Simulation summary

According to DFT (r2SCAN), ordered Sn0.1Si0.9 [R3m] has a crystal density of 2.876 g/cm^3, a nearest-neighbor distance averaged over all atoms of 2.372 Å, a lattice constant a of 3.924 Å, a c of 48.25 Å and an average nearest-neighbor distance at the 4-coordinate Sn site of 2.520 Å.